Calculated properties

TASK gives an O vacancy with 2 of its neighboring O swapped for 2 N, near the a-HfO2/a-InGa3Zn2O8 interface (in the amorphous InGa3Zn2O8, 0.7 Å away from interface 1) (remark: one site in one model; a metastable level in HSE06; the defect moves or rebonds away from this site; includes a wider rearrangement of the stack; the same calculation in HSE06 missed its lab check) an ε(+2/+1) − E_VBM, a-InGa3Zn2O8 of 1.25 eV and an ε(+1/0) − E_VBM, a-InGa3Zn2O8 of 1.21 eV.
HISS gives V_O with added N near the a-Al2O3/a-InGa3Zn2O8 interface (in the amorphous InGa3Zn2O8, 4.9 Å away from interface 1) (remark: one site in one model; the glass itself may hold the carrier; the same calculation in HSE06 missed its lab check) an ε(0/-1) − E_VBM, a-InGa3Zn2O8 of 3.15 eV.